Computed values

| crystal | space group | case | functional | remark | result |
|---|---|---|---|---|---|
| KN3 | R-3m | (11-20) surface, 8.3 Å thick | DFT-r2SCAN | - | electron affinity (EA) 0.58 eV |
| FeRh4AuGa2 | P4/mmm | neutral Fe_Ga defect (next to 4 Fe and 8 Rh), supercell size: 32 atoms, reference: pure elements | r2SCAN-L | doubtful: it includes the strain energy of another functional's geometry | formation energy E_f 1.39 eV |